{"formula": "amorphous InGaZnO4 (cooled at 270 K/ps)", "case": "O atom (bonded to 1 Ga and 2 Zn; to 1 In, 1 Ga and 2 Zn without the defect; 2.70 Å from the defect) at interstitial H (charge -1; as a hydroxyl; nearest metals Ga at 2.5 Å, Ga at 2.6 Å, Zn at 2.6 Å, Ga at 2.8 Å and Zn at 2.9 Å)", "xc": "LAK on r2SCAN geometries", "remark": "such values missed their lab check; a learned potential made the glass; it may ionize in a larger cell; metals trap two of the electrons, and in HSE06 such forms are almost never as stable as charge +1", "quadrupole coupling C_Q of ¹⁷O [MHz]": -3.20}
{"formula": "cubic nickel monoaluminide (NiAl)", "sg": "Pm-3m", "case": "free-standing (100) slab, 0.72 nm thick,, 5 atomic layers, Al-terminated on both sides, T = 300 K, transport along [010]", "xc": "RPBE on rescaled r2SCAN geometries", "remark": "not checked against measurements; a slightly lower magnetic state may exist", "ballistic conductance per width [G₀/nm]": 11.8, "ballistic conductance per cross-sectional area [×10¹⁵ S/m²]": 1.26, "ratio to the bulk's ballistic conductance per area": 1.30, "ratio to the bulk's conductivity (at the same constant relaxation time)": 1.17}
{"formula": "3C-SiC", "sg": "F-43m", "case": "Al on Si's site, charge -1, no free-carrier scattering", "xc": "HSE06 (partly with r2SCAN force constants) + T-matrix and Boltzmann transport", "remark": "the same calculation in r2SCAN missed its lab check on dopants that give free carriers; the defect's scattering is probably a little low", "lattice thermal conductivity at 300 K (1e17 defects/cm³) [W/(m K)]": 541, "lattice thermal conductivity at 300 K (1e18 defects/cm³) [W/(m K)]": 540, "lattice thermal conductivity at 300 K (1e19 defects/cm³) [W/(m K)]": 530, "lattice thermal conductivity at 300 K (1e20 defects/cm³) [W/(m K)]": 463, "lattice thermal conductivity at 300 K (1e21 defects/cm³) [W/(m K)]": 301}
{"formula": "amorphous oxide with a metal composition of In:Ga:Zn = 1:1:2", "case": "O atom (bonded to 2 In and 1 Zn; 3.36 Å from the defect) at interstitial H (charge -1; as a hydroxyl; nearest metals Ga at 2.3 Å, Zn at 2.4 Å, Zn at 2.5 Å, Ga at 2.6 Å and In at 2.8 Å)", "xc": "DFT-r2SCAN", "remark": "such values missed their lab check; a learned potential made the glass; metals trap two of the electrons, and in HSE06 such forms are almost never as stable as charge +1; includes a lasting rearrangement of the glass", "quadrupole coupling C_Q of ¹⁷O [MHz]": 4.04, "field-gradient asymmetry η": 0.76}
{"formula": "free-standing (110) film of 16 cation layers cut from zinc blende (F-43m) GaN", "case": "indices defined for lattice constants 4.5, 4.5, 4.5 Å, nothing adsorbed", "xc": "r2SCAN+rVV10", "remark": "not checked against measurements", "effective coordination number in cation layer 7 (counted from the surface, mean of both faces)": 4.0, "effective coordination number in cation layer 8 (counted from the surface, mean of both faces)": 4.0}
{"formula": "silicon (Si)", "case": "Cu interstitial, lowest-energy structure taken separately for each charge", "xc": "DFT-HSE06", "relaxation volume (charge +1, Fermi level at the valence band top) [Å³]": 6.3, "relaxation volume (charge +1, Fermi level at the conduction band bottom) [Å³]": 3.4, "slope of the formation energy with tensile biaxial strain in the (001) plane (charge +1, Fermi level at the valence band top) [meV/%]": -48, "slope of the formation energy with tensile strain under uniaxial stress along [110] (charge +1, Fermi level at the valence band top) [meV/%]": -23}
{"formula": "single Mo vacancy at the bcc-Mo(310) surface", "case": "bigger slab supercell, 156 atomic sites, without reconstruction", "xc": "DFT-PBEsol", "remark": "the same calculation in r2SCAN missed its lab check on pure metals' adatoms", "migration barrier (along [001]) [eV]": 1.74, "migration barrier (across [001]) [eV]": 2.12}
{"formula": "hydroxylated α-cristobalite SiO2(101) with 4.9 single silanols per nm²", "case": "etch step (*CH2)2(*O)SiF + HCl(g) → (*CH2)(*O)SiClF + *CH3 (HCl breaking the Si-C back bond; CH2 in place of two of the site's O neighbours), 1.63 nm² surface cell", "xc": "r2SCAN+rVV10", "Si-Cl distance at the transition state (a bond that the reaction forms) [Å]": 2.86, "C-H distance at the transition state (a bond that the reaction forms) [Å]": 1.14, "Cl-H distance at the transition state (a bond that the reaction breaks) [Å]": 1.99, "Si-C distance at the transition state (a bond that the reaction breaks) [Å]": 2.19, "lower bound on the transition state's imaginary frequency [cm-1]": 146}